Calculated properties

Within DFT-r2SCAN, intermetallic Ag2CuSn (F-43m, No. 216) is found to have an electrons per atom (filled shells, Ag 4d) of 9.8, a band centre from the Fermi level (filled shells, Ag 4d) of -5.36 eV, an electrons per atom (filled shells, Cu 3d) of 9.8, a band centre from the Fermi level (filled shells, Cu 3d) of -3.08 eV, an electrons per atom (filled shells, Sn 5s) of 1.6 and a band centre from the Fermi level (filled shells, Sn 5s) of -7.78 eV.

Within DFT-r2SCAN, intermetallic Mg2Ag3Sn2 (Immm, No. 71) is found to have an elastic constant (C44) of 19.9 GPa, an elastic constant (C55) of 26.8 GPa and an elastic constant (C66) of 16.3 GPa.

LiBaSbSe3 (Pbam) was studied in r²SCAN+rVV10, where its mean electron effective mass equals 0.50 m_e.

gadolinium scandium antimonide (GdScSb) (P4/nmm, No. 129) was studied in r²SCAN+rVV10, where its plasma frequency equals 2.37 eV, its rms Fermi velocity equals 3.29 ×10⁵ m/s, its resistivity times mean free path equals 30.4 ×10⁻¹⁶ Ω m², its lowest plasma frequency equals 0.63 eV, its highest plasma frequency equals 2.86 eV and its resistivity times mean free path along best axis equals 20.9 ×10⁻¹⁶ Ω m².

EuOI (europium oxyiodide) (P4/nmm, No. 129) was studied in r²SCAN+rVV10, where its interband ε2 (0.5 eV) equals 6.3, its interband ε2 (0.75 eV) equals 4.2, its interband ε2 (1 eV) equals 2.4, its interband ε2 (1.25 eV) equals 1.5, its interband ε2 (1.5 eV) equals 1.0 and its interband ε2 (2 eV) equals 0.32.

Mg12RhZn6 (R-3) was studied in DFT-r2SCAN, where its interband ε2 (0.5 eV) equals 126, its interband ε2 (0.75 eV) equals 85, its interband ε2 (1 eV) equals 69, its interband ε2 (1.25 eV) equals 53, its interband ε2 (1.5 eV) equals 41 and its interband ε2 (2 eV) equals 24.

intermetallic Ti5WAl2 (I4/mmm, No. 139) was studied in DFT-r2SCAN, where its plasma frequency equals 2.31 eV, its rms Fermi velocity equals 2.78 ×10⁵ m/s, its resistivity times mean free path equals 27.7 ×10⁻¹⁶ Ω m², its lowest plasma frequency equals 2.06 eV, its highest plasma frequency equals 2.43 eV and its resistivity times mean free path along best axis equals 26.7 ×10⁻¹⁶ Ω m².

Within DFT-r2SCAN, intermetallic Fe2Pd5Au2 (C2/m, No. 12) is found to have a sizes of spin moments (with spin-orbit coupling, Fe) of 3.49 μB, a sizes of spin moments (with spin-orbit coupling, Pd) of 0.25 μB and a net spin moment (with spin-orbit coupling) of 8.06 μB per formula unit.